Crystal; Symmetry; Method; D_calc [g/cc]; Energy above the convex hull of competing phases [meV/atom]; Cohesive energy [eV/atom]; Electronic DOS g(E_F) [per eV per atom]
CoVWN4; P1; r2SCAN; 5.94; 243; 5.57; 0.36